Calculated properties

CsSe2O6 in Fd-3m
functional: MACE-MPA-0 (machine-learned potential)
lowest optical phonon at the zone centre (negative if imaginary): -216.8 cm⁻¹

CrNbS4 in P-6m2, +1% isotropic strain within the (0001) plane
functional: rVV10
remark: doubtful
volume: 18.6 Å³ per atom

MoN (molybdenum mononitride) in I4/mmm
functional: PBE+D3(BJ)
mean Fermi velocity: 4.853 10⁵ m/s
energy relative to the NiAs type structure: 323.9 meV/atom

CuPt-ordered GaAlAs2 in R3m, +1.5% uniaxial strain along [0001]
functional: PBE
hole mass (harmonic mean over directions): 0.113 m_e
energy relative to the unstrained cell: 1.973 meV/atom
uniaxial stress, positive in tension: 1.795 GPa

IrPtNi6Si8 in Pm
functional: LDA
remark: doubtful: it includes the strain energy of another functional's geometry
energy of formation: -0.62 eV per atom

SrGa2 (strontium digallide) in P6/mmm
functional: PBEsol
volume: 25.0 Å³ per atom

NiVTe4 in P21/m, +2.4% axial strain along [010] at fixed cross-section
functional: MACE-MPA-0 (machine-learned potential)
energy relative to the unstrained cell: 2.500 meV/atom
uniaxial stress, positive in tension: 1.292 GPa

CuIn2SnO6 in P-6m2, under 20 GPa
functional: LDA
density of states within about 0.2 eV of the Fermi level: 0.256 states/eV per atom
spin polarisation near the Fermi level: 58.83 %
largest spin moment on one atom: 0.530 μB

IrNiGeSi in Pmn21
functional: PBEsol
energy of formation: -0.52 eV per atom

HfSSe in P3m1, uniaxially strained by +1.5% along [0001]
functional: PBE+D3(BJ)
lowest optical phonon at the zone centre (negative if imaginary): 107.4 cm⁻¹

AgCuMn2Sb2 in P-4m2, -0.75% isotropic strain within the (001) plane
functional: MACE-MPA-0 (machine-learned potential)
volume: 18.6 Å³ per atom

PbSrHfSnO6 in Pmmm
functional: MACE-MPA-0 (machine-learned potential)
remark: without LO-TO splitting
top optical phonon: 763 cm⁻¹

CuGe2 in I4/mcm, initial space group I4/mcm
functional: AM05
remark: doubtful: it includes the strain energy of another functional's geometry
energy relative to the Fmmm structure: 2.62 meV/atom

Co2Au3 in R-3m
functional: r2SCAN
net moment: 0.80 μB per atom

Pd2BiAs in P-6m2, lattice fixed to that of Pd2BiSb
functional: PBE
mean distance to the nearest neighbour: 2.777 Å
mean distance from the As site to its 6 nearest neighbours: 2.792 Å

MnO2 (manganese(IV) oxide) in P42nm, +3% biaxial (001) strain at constant perpendicular cell length
functional: r2SCAN
remark: doubtful
energy relative to the unstrained cell: 25.13 meV/atom